Calculated properties

crystal	space group	theory	result
LaIn2AlSe6 (lanthanum indium aluminum selenide)	C2/c, No. 15	r2SCAN+rVV10	mean La Bader volume 22.2 Å³; mean In Bader volume 21.0 Å³; mean Al Bader volume 6.6 Å³; mean Se Bader volume 35.3 Å³
Cm(CN2)Cl	P21/m	r²SCAN	valence-band separation E_v1 − E_v2 within the VBM spin channel 0.02 eV
BaNiRuGe2 (barium nickel ruthenium germanide)	I-4m2, No. 119	r²SCAN	distance between the nearest nickel and germanium atoms 2.39 Å; distance between the nearest ruthenium and germanium atoms 2.39 Å; distance between the nearest barium and germanium atoms 3.44 Å
Na2NiVS4 (sodium nickel vanadium sulfide)	P-1, No. 2	r²SCAN	energy above hull (E_hull) 27 meV atom⁻¹; atomisation energy per atom 3.96 eV/atom; calculated density 2.74 g/cc